* Mg2SrP2 (P-3m1, No. 164): phonons at Γ and the response to a field (r2SCAN) DC dielectric constant specified in the AMSET settings 12.7, effective polar optical phonon energy ħω_po 38 meV
* SnS (Pnma, No. 62): phonons at Γ and the response to a field (r2SCAN+rVV10) DC dielectric constant specified in the AMSET settings 27.6, effective polar optical phonon energy ħω_po 32 meV
* CuCd2GaTe4 (I-42m): phonons at Γ and the response to a field (r2SCAN) DC dielectric constant specified in the AMSET settings 12.3, effective polar optical phonon energy ħω_po 20 meV
* CaAg2S2 (P-3m1): phonons at Γ and the response to a field (r2SCAN+rVV10) DC dielectric constant specified in the AMSET settings 13.6, effective polar optical phonon energy ħω_po 33 meV
* Cu2Ga2Se3S (C2): phonons at Γ and the response to a field (r2SCAN+rVV10) DC dielectric constant specified in the AMSET settings 11.1, effective polar optical phonon energy ħω_po 32 meV
* Cd3HgSe4 (P-43m, No. 215): phonons at Γ and the response to a field (r2SCAN+rVV10) DC dielectric constant specified in the AMSET settings 13.2, effective polar optical phonon energy ħω_po 16 meV
* InZnAgSe3 (Cm, No. 8): phonons at Γ and the response to a field (r2SCAN) DC dielectric constant specified in the AMSET settings 11.0, effective polar optical phonon energy ħω_po 25 meV
* Lu2SeS2 (Immm, No. 71): phonons at Γ and the response to a field (r2SCAN+rVV10) DC dielectric constant specified in the AMSET settings 13.7, effective polar optical phonon energy ħω_po 32 meV
* Ga2GeS (I-42d), temperature: 900, bands: hse06, carriers: electrons, doping: 19: phonons at Γ and the response to a field (r2SCAN) DC dielectric constant specified in the AMSET settings 15.3, effective polar optical phonon energy ħω_po 36 meV
* SbAs3Se6 (P21/m, No. 11): phonons at Γ and the response to a field (r2SCAN+rVV10) DC dielectric constant specified in the AMSET settings 70.3, effective polar optical phonon energy ħω_po 15 meV
* BaSiP2 (C2/c): phonons at Γ and the response to a field (r2SCAN) DC dielectric constant specified in the AMSET settings 23.5, effective polar optical phonon energy ħω_po 16 meV
* InTlS2-III: phonons at Γ and the response to a field (r2SCAN+rVV10) DC dielectric constant specified in the AMSET settings 32.6, effective polar optical phonon energy ħω_po 28 meV